DFT results

Formula & System & Method & Remark & Result \\
\hline
amorphous SiO2 surface with 1.4 free OH/nm² & etch step (*O)3Si(OH) + HF(g) + H2O(g) → (*O)3SiF + H2O(g) + H2O(g) (HF replacing OH, with H2O as the proton's relay), at the Si that starts bonded to O at 1.62, O at 1.64, O at 1.64 and O at 1.66 Å, whose 1.62 Å bond breaks, 1.45 nm² cell & r2SCAN+rVV10 & one patch of a glass that a learned potential made; one site of one small amorphous model; other bonds change too; the surface is metastable, as it has a lower form & vacuum-referenced energy of the slab's highest occupied state after reaction and desorption of any volatile product -8.04 eV; lowest unoccupied orbital energy ε_LUMO of the slab relative to E_vac (post-step, any volatile product removed) -2.20 eV; shift in the out-of-plane dipole per cell relative to the pre-step surface (positive toward vacuum, after reaction and loss of any volatile product) 0.00 e Å \\
otherwise H-terminated Si(110) & reaction AsH2* + H* → AsH* + H2(g) (elimination from an adsorbed fragment; the group's H leaves with the other site's H) at two bonded surface atoms (Si-AsH2 and Si-H), 1.25 nm² cell & r2SCAN+rVV10 & its k-points omit Γ, so the gap may be too wide; the path's product lies well above the lowest & E_HOMO − E_vac of the slab after the reaction step with any gaseous product removed -5.10 eV; lowest unoccupied orbital energy of the slab on the vacuum scale after the step, once any gaseous product has left -4.10 eV \\